Relaxed structures from a DFT study of these cases:
- the reaction Ti(acnac)* + Hacnac(g) → Ti(acnac)2* + H* (on O) (acnac = 4-iminopent-2-en-2-olate) at a top Ti atom (originally bonded to 5 O) on bare rutile TiO2(110)
- a top Ti atom (originally bonded to 5 O) carrying 1 acnac (the surface has 1 H on its O atoms; acnac = 4-iminopent-2-en-2-olate) on bare rutile TiO2(110)
- a top Ti atom (originally bonded to 5 O) carrying 2 acnac (the surface has 2 H on its O atoms; acnac = 4-iminopent-2-en-2-olate) on bare rutile TiO2(110)

They can include metastable forms and reference structures, such as a clean host or a free molecule. Learned potentials proposed many of the starting structures, and made any amorphous part.

A slab (C10H30N2O80Ti36), relaxed in r2SCAN+rVV10 with the first 54 atoms held:
158
Lattice="10.9719 0 0 3.3121 10.4601 0 0 0 30" pbc="T T F"
H 0.693 0.504 6
H 3.074 2.247 6
H 5.455 3.991 6
H 7.835 5.734 6
H 10.216 7.477 6
H 12.597 9.221 6
H 6.201 1.511 6.433
O 2.484 1.582 6.391
O 4.865 3.325 6.391
H 8.581 3.255 6.433
H 10.962 4.998 6.433
O 7.245 5.068 6.391
H 2.371 6.741 6.433
O 9.626 6.812 6.391
H 4.751 8.485 6.433
O 12.007 8.555 6.391
H 7.132 10.228 6.433
O 3.415 10.299 6.391
O 6.676 0.872 7.001
O 9.057 2.615 7.001
O 11.438 4.358 7.001
O 2.846 6.102 7.001
O 5.227 7.845 7.001
O 7.608 9.588 7.001
Ti 0 0 8.27
Ti 5.486 0 8.27
O 9.032 0.152 8.27
O 4.321 1.591 8.27
Ti 2.381 1.743 8.27
Ti 7.867 1.743 8.27
O 11.413 1.895 8.27
O 6.701 3.335 8.27
Ti 4.761 3.487 8.27
Ti 10.247 3.487 8.27
O 2.821 3.639 8.27
O 9.082 5.078 8.27
Ti 1.656 5.23 8.27
Ti 7.142 5.23 8.27
O 5.202 5.382 8.27
O 11.463 6.821 8.27
Ti 4.037 6.973 8.27
Ti 9.523 6.973 8.27
O 7.583 7.125 8.27
O 2.871 8.565 8.27
Ti 6.417 8.717 8.27
Ti 11.903 8.717 8.27
O 9.963 8.869 8.27
O 5.252 10.308 8.27
O 6.676 0.872 9.538
O 9.057 2.615 9.538
O 11.438 4.358 9.538
O 2.846 6.102 9.538
O 5.227 7.845 9.538
O 7.608 9.588 9.538
O 2.402 1.733 10.304
O 4.771 3.472 10.297
O 7.142 5.205 10.289
O 9.543 6.963 10.284
O 11.944 8.721 10.289
O 3.343 10.456 10.297
Ti 8.326 6.059 11.421
Ti 10.77 7.853 11.422
O 8.636 0.708 11.529
O 4.761 1.008 11.547
O 11.002 2.461 11.534
O 7.126 2.76 11.542
O 2.418 4.208 11.549
Ti 5.885 4.275 11.482
O 9.498 4.514 11.535
O 11.88 6.259 11.539
O 7.194 7.671 11.527
O 9.576 9.416 11.522
Ti 13.204 9.645 11.482
Ti 1.291 0.895 11.622
Ti 6.675 0.867 11.571
Ti 3.518 2.559 11.624
Ti 9.093 2.592 11.572
Ti 11.463 4.35 11.6
O 4.798 5.93 11.552
Ti 2.869 6.096 11.649
O 3.305 8 11.563
Ti 7.625 9.562 11.598
O 5.685 9.721 11.562
Ti 5.244 7.826 11.651
O 2.396 1.738 12.809
O 7.156 5.235 12.81
O 9.537 6.969 12.82
O 11.917 8.703 12.81
O 0.004 0.013 12.883
O 4.787 3.463 12.883
O 6.697 0.851 13.508
O 9.074 2.608 13.506
O 11.445 4.365 13.503
O 2.852 6.104 13.534
O 5.258 7.815 13.534
O 7.639 9.554 13.505
Ti 7.152 5.171 14.586
Ti 9.54 6.963 14.592
Ti 11.927 8.757 14.586
Ti 7.882 1.733 14.688
Ti 0.111 0.021 14.804
Ti 4.683 3.448 14.806
O 8.987 0.13 14.877
O 6.781 3.336 14.872
O 2.836 3.604 14.946
Ti 10.374 3.56 14.869
O 9.07 5.081 14.919
O 11.447 6.877 14.944
O 10.011 8.844 14.927
O 5.271 10.321 14.943
Ti 8.708 10.362 14.869
O 4.225 1.527 14.973
O 11.542 1.939 14.974
Ti 1.694 5.29 14.957
O 5.243 5.311 14.956
Ti 4.053 6.964 14.985
O 7.633 7.047 14.952
O 2.865 8.614 14.951
Ti 6.413 8.636 14.959
Ti 2.399 1.732 15.61
O 11.384 4.461 16.024
O 7.695 9.465 16.026
O 6.641 0.938 16.109
O 9.126 2.529 16.109
O 2.851 6.122 16.081
O 5.254 7.805 16.081
H 6.186 1.659 16.577
H 9.579 1.809 16.578
O 10.975 0.313 16.818
O 4.794 3.153 16.818
N 2.91 0.617 17.353
H 3.896 0.849 17.448
N 1.887 2.845 17.353
H 0.902 2.609 17.45
H 6.03 5.629 17.462
H 13.047 8.3 17.46
C 4.714 4.004 17.802
C 3.394 9.922 17.802
H 6.845 4.134 17.963
H 12.235 9.795 17.965
C 5.967 4.761 18.131
C 13.113 9.166 18.131
C 2.256 3.679 18.279
C 5.851 10.245 18.281
C 3.558 4.22 18.504
C 4.549 9.708 18.507
H 11.897 5.215 18.875
H 7.158 8.697 18.902
H 11.259 3.595 19.167
C 12.161 4.205 19.203
H 5.965 5.135 19.154
H 13.115 8.79 19.153
C 6.917 9.719 19.207
H 7.83 10.311 19.15
H 3.621 4.933 19.316
H 4.485 8.995 19.319
H 1.546 4.268 20.231
H 6.566 9.687 20.239
